Crystal	Space group	System	Functional	Remark	Result
one CO molecule on free-standing monolayer h-BN with a ten-atom hole (two fused rings) whose 8 rim atoms each carry one H	-	the relaxed defect's two sides differ, and one is called the upper	r2SCAN+rVV10	r2SCAN+rVV10 missed its lab check on the few such cases measured	ΔE (free gas → permeation TS) 0.168 eV; adsorption energy (in its physisorption well on the upper side, negative if bound) -0.140 eV; barrier to pass through the sheet from its physisorption well on the upper side 0.31 eV
aqueous cleavage of the Si-H bond of Si(OSiH3)3-H (a cluster model of silicon's native oxide) by water (helped by NH3)	-	explicit solvation by 3 further H2O, 1 mol dm⁻³ etchant, by an associative mechanism	LC-ωPBE-D3(BJ)/SMD//B3LYP-D4	this method missed its lab check	activation free energy at 25 °C (largest rise from the reactants or any earlier minimum) 82.2 kJ mol⁻¹; common logarithm of the transition-state theory (TST) rate per bond per second in 1 molar etchant at 25 °C -1.6
H atom transfer from adsorbed SiH$_{2}$F$_{2}$ to the Si-terminated CoSi$_{2}$(111) surface, leaving SiHF$_{2}$*	-	-	harmonic transition-state theory on r2SCAN+rVV10//rev-vdW-DF2	the same calculation in rev-vdW-DF2 missed its lab check on barriers; the saddle is mainly another motion than the bond's breaking	log10 k$_{fwd}$ (s⁻¹) at 200 °C 9.4; log10 k$_{fwd}$ (s⁻¹) at 300 °C 9.8; log10 k$_{fwd}$ (s⁻¹) at 400 °C 10.1; log10 of the reverse rate coefficient in s⁻¹ per surface site at 300 °C, for unit coverages of the reacting species -0.2; log10 of the reactive sticking coefficient at 300 °C -3.5
ditantalum nitride (Ta$_{2}$N)	P-31m	interstitial Au (Au$_{i}$)	PBEsol on r2SCAN geometries	not checked against measurements	solution energy of Au relative to bulk Au 7.26 eV
clean W(110) surface	-	reaction HfCl4 → HfCl3* + Cl* at a full inhibitor layer of hexafluoroacetylacetone (enol) (bound by Hhfac → C5HO2F6* + ½ H2; 2.0 per nm²), less one molecule per cell,, cell footprint 1.48 nm²	optB88-vdW//r2SCAN+rVV10	not checked against measurements	transition-state energy referenced to the reactants at infinite separation -2.11 eV; shift of the transition-state energy by the inhibitor, inhibited less uninhibited surface, each at its best site 0.34 eV; reaction energy to the adsorbed products, relative to the separated reactants -2.27 eV
CH$_{3}$NH(ads) on Ir(111)	-	-	rev-vdW-DF2	this method missed its lab check	formation energy referenced to gas-phase CH$_{4}$, NH$_{3}$ and H$_{2}$ 0.30 eV
OH⁻-mediated Ga–P bond scission in the GaP model cluster Ga(OH)$_{2}$(H$_{2}$O)-PH$_{2}$ in water	-	hydrolytic pathway, 1 M etchant, 2 added explicit waters	r2SCAN-D4/SMD//B3LYP-D4	this method missed its lab check; the metal has fewer neighbors than in many solids, so may react far more easily than its film; the metal may hold too few waters; ωB97M-V's barriers on metals are below measured ones	activation free energy at 25 °C (largest rise from the reactants or any earlier minimum) 93.1 kJ mol⁻¹; common logarithm of the transition-state theory (TST) rate per bond per second in 1 molar etchant at 25 °C -3.5
lone Cu atom on free-standing graphene with a single C vacancy, strained by +2% biaxially	-	-	r2SCAN+rVV10	this method missed its lab check	binding strength at the deepest site, measured from the isolated atom (positive if bound) 4.59 eV; E$_{TS}$ (through-sheet penetration, free atom = 0) -3.48 eV; relative energy of the deepest site (zero: Cu atom in its bulk) -0.45 eV; saddle-point energy for Cu permeation through the sheet, relative to bulk Cu 0.66 eV; lowest-energy-site energy with respect to an adatom on the pristine monolayer -3.90 eV; relative energy of the pass-through transition state (zero: adatom on pristine sheet) -2.79 eV
wurtzite AlN with Gd on 16.7% of the cation sites	-	(0001) film at 0% biaxial strain, one quasi-random Al40Gd8N48 cell, lowest unconstrained path found for polarization reversal in 48 formula units	HSE06 on r2SCAN+rVV10 geometries	4f levels left out	calculated electronic band gap (at the transition state) 4.03 eV
wurtzite Al0.75Sc0.25N with O on 6.25% of the anion sites and compensating vacancies on 2.08% of the cation sites	-	(0001) film at -1% biaxial strain, one quasi-random Al35Sc12N45O3 cell, single domain	PBEsol	not checked against measurements	stiffness matrix element C11 307 GPa; stiffness matrix element C12 150 GPa; stiffness matrix element C13 121 GPa; stiffness matrix element C33 251 GPa; stiffness matrix element C44 87 GPa
a-InGaZnO$_{4}$	-	O atom (neighbours Zn at 1.98 Å (which has 5 O), Zn at 2.09 Å (4 O), In at 2.14 Å (4 O), In at 2.36 Å (3 O); 3.03 Å from the defect) at an O vacancy holding one H (charge -1; as H on metal; the missing O was bonded to 2 In, 1 Ga and 1 Zn; nearest metals Zn at 1.6 Å, Ga at 2.2 Å, In at 2.4 Å, Ga at 3.1 Å and In at 3.3 Å)	LAK on r2SCAN geometries	such values missed their lab check; a learned potential made the glass; metals trap two of the electrons, and in HSE06 such forms are almost never as stable as charge +1	C_Q (e²qQ/h) of ¹⁷O -4.14 MHz; asymmetry parameter of the nuclear quadrupole interaction 0.56
amorphous HfO$_{2}$ with a surface OH density of 6.7 nm⁻²	-	-	PBEsol ΔSCF on r2SCAN+rVV10 geometries	its lab check passed, but had no case like this; one small patch, and a learned potential made the glass	oxygen 1s ionisation energy (interior line, approx. 6 Å below the surface, relative to vacuum, calibrated against a single measured line) 534.51 eV
H-terminated Si$_{0.5}$Ge$_{0.5}$(001)-(2×1) apart from the reaction site, pseudomorphically strained to Si (−2.0%)	-	reaction Cl* + H* → HCl(g) (recombinative desorption) at the two atoms of one dimer (Si-Cl and Si-H), cell cross-section 2.36 nm² parallel to the surface	RPBE//r2SCAN+rVV10	r2SCAN+rVV10 missed its lab check on barriers; no saddle was found; one random arrangement of the alloy	activation barrier 2.39 eV
diamond cubic silicon	-	defect pair of a substitutional C dopant and a substitutional Au dopant (C$_{Si}$–Au$_{Si}$), charge 0, spin 1/2, about Cs symmetry, nucleus: Si with 3 Si at 2.35 Å and 1 Au at 2.52 Å, with the most spin	PBEsol on HSE06 geometries	the isotropic part lacks core polarization	A$_{iso}$(²⁹Si) -132 MHz; axial component b of the ²⁹Si hyperfine tensor (A∥ = a + 2b) -25.3 MHz
gaseous SiF3I	-	name: trifluoroiodosilane	ωB97M-V//ωB97X-D3(BJ)	not checked against measurements	AEA 0.73 eV; VDE (anion) 2.66 eV
monoanion [SbCl$_{4}$(H$_{2}$O)]⁻ in water solution	-	square pyramidal, singlet	ωB97M-V/SMD//B3LYP-D4 with 12 explicit outer waters	-	total IAO charge on the outer water molecules -0.12 e
ScF$_{3}$(100), fivefold site	-	reaction Sc* + 3 F* + Hacac(g) → Sc vacancy + ScF2(acac)(g) + HF(g) at a top Sc atom (originally bonded to 5 F), simulation cell with a 1.62 nm² cross-section parallel to the surface	ωB97M-V//r2SCAN+rVV10	r2SCAN+rVV10 missed its lab check on which materials etch; the vacancy's form may be peculiar to r2SCAN+rVV10	total reaction energy per atom removed 4.49 eV
a-Si$_{3}$N$_{4}$ with 4.3 F/nm² and 4.3 NH/nm²	-	reaction HfCl4 → HfCl3* + Cl* (opening one of the surface's Si-N bonds), 1.16 nm² supercell, gas pressure 10 Pa	transition-state theory on rev-vdW-DF2//r2SCAN+rVV10	this method missed its lab check on sticking probabilities; its edge-sharing tetrahedra may be unusually reactive; one patch of a glass that a learned potential made; the saddle covers only part of the step; the slab has a lower form; with estimated vibrations	log10 of the rate constant from the adsorbed state in s⁻¹ at 250 °C 1.2
aluminum replacing zirconium paired with a vacancy of oxygen at the 180-degree domain wall on (100) in polar orthorhombic (Pca21) ZrO$_{2}$	-	unreversed tetragonal mode, in-register polar layers, q = +1, pair at nonpolar parent positions (0, 0, 0) and (0.25, -0.25, 0.25), O site (CN = 3), A$_{DW}$ = 51 Å² per pair	HSE06 on r2SCAN+rVV10 geometries	not checked against measurements; the defect partly reverses its neighbours; uncorrected for its images' field, which can attract the wall	abs(ΔE) between the two domains 0.123 eV
HF$_{2}$⁻-mediated Si–O bond scission in the SiO$_{2}$ model cluster SiF$_{3}$-OSi(OSiH$_{3}$)$_{3}$ in water	-	explicit solvation by 3 further H2O, 1 mol dm⁻³ etchant, by an associative mechanism	ωB97M-V/SMD//B3LYP-D4	this method missed its lab check; rough, as its top isn't a saddle	gas-phase electronic term ΔE‡_gas of the Gibbs energy of activation at 25 °C -68.1 kJ mol⁻¹; continuum solvation contribution to the Gibbs energy of activation at 25 °C 30.1 kJ mol⁻¹; vibrational zero-point term in the activation Gibbs energy at T = 25 °C 6.0 kJ mol⁻¹; thermal enthalpy component of the free energy barrier at 25 °C 0.6 kJ mol⁻¹; activation entropy term −TΔS‡ at 25 °C 55.5 kJ mol⁻¹
an isolated pair of neutral F and Sn atoms	-	lowest electronic state found, head-on collision, by centre-of-mass energy	scalar-relativistic r2SCAN	not checked against measurements	closest-approach distance at 1 eV 1.470 Å; closest-approach distance at 3 eV 1.425 Å; closest-approach distance at 10 eV 1.319 Å; closest-approach distance at 30 eV 1.163 Å; closest-approach distance at 100 eV 0.934 Å; closest-approach distance at 300 eV 0.699 Å
the gas-phase dissociation GaBr3(NHMe2)⁺ → GaBr2(NHMe2) + Br⁺	-	-	ωB97M-V//ωB97X-D3(BJ)	not checked against measurements	dissociation energy at 0 K 6.23 eV
amorphous oxide with a metal composition of In:Ga:Zn = 4:2:3	-	In atom (bonded to 5 O; to 6 O without the defect; 2.90 Å from the defect) at an O vacancy holding two H (charge +2; as one H on metal and a hydroxyl; the missing O was bonded to 3 In and 1 Zn; nearest metals In at 2.0 Å, Zn at 2.1 Å, In at 2.3 Å, In at 2.7 Å and Ga at 3.1 Å)	r2SCAN	not checked against measurements; a learned potential made the glass; without the cell's charged background, about 0.2 eV higher per unit of positive charge; with the core hole its sign may differ	In 1s binding energy shift in the initial-state approximation, relative to the In mean in the pristine film 0.59 eV; In 1s binding energy shift in the initial-state approximation, relative to the same atom without the defect 0.22 eV
hydroxylated alpha-Al$_{2}$O$_{3}$ (0001) carrying 15.3 × 10¹⁴ bridging OH/cm²	-	band of the bend of OH bonded to two Al and Hf (the higher in wavenumber of 2 such; 2 modes per cell) at the reacting site before the step O-HfCl3* + H2O → O-HfCl2(OH)* + HCl (earlier: HfCl4 binds at O-H and loses Cl as HCl), cell covering 1.4 square nanometres	r2SCAN+rVV10	such values missed their lab check in r2SCAN+rVV10	mean harmonic wavenumber weighted by IR intensity 1098 1/cm; harmonic frequency ω of the deuterated analog (D for H) 817 1/cm